orthorhombic Al<sub>4</sub>CoCuY<sub>2</sub> (Amm2) | r²SCAN | mean Bader charge (Y) 1.58 e | mean Bader charge (Co) -3.37 e | mean Bader charge (Cu) -2.70 e | mean Bader charge (Al) 0.73 e
tetragonal Co<sub>2</sub>CuHf (P4/mmm) | r²SCAN | mean Bader charge (Hf) 1.52 e | mean Bader charge (Co) -0.53 e | mean Bader charge (Cu) -0.46 e
triclinic C<sub>28</sub>H<sub>34</sub>N<sub>8</sub>O<sub>4</sub>Se<sub>2</sub> (P-1) | r2SCAN+rVV10 | mean Bader charge (C) 0.45 e | mean Bader charge (H) 0.06 e | mean Bader charge (O) -1.23 e | mean Bader charge (N) -1.30 e | mean Bader charge (Se) 0.35 e
rhombohedral Al<sub>4</sub>Ir<sub>2</sub>LaPd (R-3m) | r²SCAN | mean Bader charge (La) 1.36 e | mean Bader charge (Ir) -3.30 e | mean Bader charge (Pd) -1.35 e | mean Bader charge (Al) 1.65 e
tetragonal Ca<sub>2</sub>Ga<sub>4</sub>IrZn<sub>3</sub> (P-4m2) | r²SCAN | mean Bader charge (Ca) 1.41 e | mean Bader charge (Ir) -1.28 e | mean Bader charge (Zn) -0.25 e | mean Bader charge (Ga) -0.19 e
orthorhombic AlCrS<sub>3</sub> (Cmc2<sub>1</sub>) | r2SCAN+rVV10 | mean Bader charge (Al) 2.34 e | mean Bader charge (Cr) 1.43 e | mean Bader charge (S) -1.26 e
Ba2BiIrO6 (P-1) | r²SCAN | mean Bader charge (Ba) 1.59 e | mean Bader charge (Bi) 2.00 e | mean Bader charge (Ir) 2.01 e | mean Bader charge (O) -1.20 e
rhombohedral CsLaS<sub>2</sub> (R-3m) | r2SCAN+rVV10 | mean Bader charge (Cs) 0.79 e | mean Bader charge (La) 1.93 e | mean Bader charge (S) -1.36 e